Calculated properties

[HSE06] wurtzite AlN, Be_Al–Mg_Al pair, charge 0, spin 1, about C1 symmetry, nucleus: Al with 4 N at 1.83 to 1.89 Å, 1.89 Å from the atom with the most spin (remark: the sign means little, as η is near 1): quadrupole coupling constant CQ(²⁷Al) = 5.21 MHz, nuclear quadrupole coupling asymmetry η = 0.91
[r2SCAN on HSE06 geometries] corundum (Al2O3), C_O–Ga_Al pair, charge 0, spin 1, about C1 symmetry, nucleus: Al with 5 O at 1.85 to 1.99 Å and 1 C at 1.94 Å, 1.94 Å from the atom with the most spin: quadrupole coupling constant CQ(²⁷Al) = -9.44 MHz, net spin within the atom's Voronoi cell = 0.031 electrons